Task: estimate the r2SCAN+SOC result for the B<sub>N</sub> defect in WMoN [I4<sub>1</sub>md, No. 109] (B doping level: 25%).
Answer: N(E) within ~0.4 eV of E<sub>F</sub> 0.467 states/eV per atom

Q: What does DFT-r2SCAN give for Ba<sub>2</sub>Ag<sub>2</sub>CS [P-6m2, No. 187]?
A: The N(E) within ~0.4 eV of E<sub>F</sub> is 0.166 states/eV per atom.

Q: What does revTPSS give for the neutral v<sub>Ti</sub> defect (site 2 of 3) in Ti<sub>5</sub>C<sub>2</sub>N<sub>3</sub> [R-3m, No. 166] (supercell size: 40 atoms)?
A: The N(E) within ~0.4 eV of E<sub>F</sub> is 0.262 states/eV per atom.

Q: What does DFT-PBE give for the N<sub>O</sub> defect (next to 2 Ru) in LaSbRu<sub>2</sub>O<sub>6</sub> [R3, No. 146] (N doping level: 8.33%) (remark: doubtful: the average over energy may be far from the value at the Fermi level itself, and can even change the other way)?
A: The N(E) within ~0.4 eV of E<sub>F</sub> is 0.374 states/eV per atom.

Q: What does DFT (LDA) give for a neutral O interstitial in LaGa2 [P6/mmm] (24-atom cell)?
A: The N(E) within ~0.4 eV of E<sub>F</sub> is 0.447 states/eV per atom.

Task: estimate the DFT-PBEsol result for LaHg<sub>2</sub> [P6/mmm, No. 191] (-1% biaxial strain in the (0001) plane).
Answer: N(E) within ~0.4 eV of E<sub>F</sub> 0.717 states/eV per atom

Q: What does DFT-PBEsol give for PdPtSe<sub>4</sub> [P2<sub>1</sub>/c, No. 14]?
A: The N(E) within ~0.4 eV of E<sub>F</sub> is 0.578 states/eV per atom.

Task: estimate the DFT-PBEsol result for Ni<sub>3</sub>RuPt<sub>2</sub> [C2/m, No. 12].
Answer: N(E) within ~0.4 eV of E<sub>F</sub> 1.530 states/eV per atom, near-E<sub>F</sub> spin polarization -16.79 % and maximum atom-resolved spin moment 0.527 Bohr magnetons

Task: estimate the DFT-PBE result for HfTa<sub>4</sub>C<sub>5</sub> [R-3m, No. 166].
Answer: N(E) within ~0.4 eV of E<sub>F</sub> 0.278 states/eV per atom

Task: estimate the DFT-r2SCAN result for LuOs<sub>3</sub>B<sub>2</sub> [P6/mmm, No. 191].
Answer: N(E) within ~0.4 eV of E<sub>F</sub> 0.552 states/eV per atom

Q: What does DFT-r2SCAN give for Bi substituting for Te in AgAlTe2 [R-3m] (1 in 14)?
A: The N(E) within ~0.4 eV of E<sub>F</sub> is 0.328 states/eV per atom.

Task: estimate the rev-vdW-DF2 result for the I<sub>S</sub> defect in MoTaS<sub>2</sub>Se<sub>2</sub> [P-6m2, No. 187] (1 out of 8).
Answer: N(E) within ~0.4 eV of E<sub>F</sub> 0.280 states/eV per atom